DFT results

compound; space group; case; method; remark; result
Nb(CH2)(CH3)2Cl2 adsorbed on Si-terminated NbSi2(10-12); -; -; rev-vdW-DF2; "this method missed its lab check; a bond is so stretched that an adsorbate may be little more than its pieces; some starts fell apart, so it may be short-lived"; formation energy ΔEf with respect to solid niobium and gaseous CH4, HCl and H2 -0.79 eV
reaction Cu(C2H5)* → Cu* + C2H5* on Al-terminated θ-CuAl2(001); -; -; rev-vdW-DF2; this method missed its lab check; activation energy from the adsorbed reactant 0.36 eV
gas-phase reaction HfCp2Cl2 + cyclo[NHSiH2NHSiH2] → Hf(NHSiH2NHSiH2(cyclo[CHCHCHCHCH]))CpCl2; -; "second reactant: a molecular model of a silazane ring of two Si; surface modeled: silicon nitride"; PW6B95-D3(BJ)//ωB97X-D3(BJ); "not checked against measurements; the new group bends back onto the metal, which a surface may not allow; a structure keeps a stray imaginary mode"; ΔrH(298 K) 5.3 kJ mol⁻¹
SiC (silicon carbide); P63mc, #186; 4H polytype, in shear on (0001) along [2-1-10], other stresses relaxed; HSE06 on r2SCAN geometries; the same calculation in r2SCAN missed its lab check; ideal shear strength (estimated at the r2SCAN peak strain) 35.0 GPa
α-cristobalite SiO2(101) with 4.9 single silanols per nm²; -; "reaction O-Mo(NtBu)2(NMe2)* + H → O-Mo(NtBu)2(NMeCH2)* + H2 (hydrogen abstraction by a radical; following O-H* + Mo(NtBu)2(NMe2)2 → O-Mo(NtBu)2(NMe2)* + HNMe2; the grafted Mo is bonded to one O of the surface), 1.63 nm² cell"; ωB97M-V//r2SCAN+rVV10; not checked against measurements; "E_ads before reaction (negative = bound) 0.15 eV; E_rxn (separated products vs. separated reactants) -0.72 eV; pre-desorption reaction energy, from separated reactants to adsorbed products -0.79 eV; desorption energy of the gaseous product 0.08 eV"
AlMe3 adsorbed on bare β-Si3N4(0001); -; coverage 0.67 per nm², intact; HSE06-D3//r2SCAN+rVV10; "not checked against measurements; the surface is metastable, as it has a lower form; at best metastable, as a reacted form is lower in r2SCAN+rVV10"; adsorption energy relative to ½ Al2Me6 -2.65 eV
clean Co(0001); -; "reaction CoCp2 → C10H9Co* + H* (by C-H scission; CoCp2 = bis(cyclopentadienyl)cobalt), 0.84 nm² cell"; optB88-vdW//r2SCAN+rVV10; not checked against measurements; reaction energy with the products still adsorbed, referenced to the separated reactants -1.74 eV
Li + Xe system (two neutral atoms in free space); -; lowest electronic state found, relative to the separate atoms; scalar-relativistic MP2; not checked against measurements; "E_int at R = 0.4 Å 690.3 eV; E_int at R = 0.45 Å 518.2 eV; E_int at R = 0.5 Å 397.4 eV; E_int at R = 0.6 Å 241.0 eV; E_int at R = 0.7 Å 150.5 eV; E_int at R = 0.8 Å 97.73 eV"
gas-phase reaction Si(NMe2)4 + H2O → Si(NMe2)3(OH) + HNMe2; -; -; r2SCAN-D4//PBE0-D3(BJ); "not checked against measurements; the barrier from the reactants' complex may be much higher"; HTS − ΣH(separated reactants) at 298 K, one step 88.4 kJ mol⁻¹
H at the coincidence boundary between Cu (111) and Ru (0001); -; one solute atom per 0.72 nm², matched at 13:12 surface cells, rotated by 16.1°, Ru strained by -2.7% and -2.7%; r2SCAN; "this method missed its lab check; an idealized interface, with no sites tried inside the Ru; the conductor would break within itself first"; "Rice-Wang change in work of separation per solute atom, solute on the Ru fracture surface (negative if embrittling) -0.69 eV; work of separation with solute minus that without, per area (solute on the Ru side of the fracture) -0.15 J/m^2"
BH adsorbed on Rh(211); -; -; optB88-vdW//rev-vdW-DF2; the same calculation in rev-vdW-DF2 missed its lab check; formation energy ΔEf with respect to gaseous BH3 and H2 -2.13 eV
clean (-111) facet of m-HfO2; -; reaction Hf* + CF3COOH(g) → Hf(CF3COO)* + H* (on O) at a top Hf atom (originally bonded to 6 O), 1.31 nm² cell; ωB97M-V//r2SCAN+rVV10; not checked against measurements; energy of reaction for ligand uptake -3.15 eV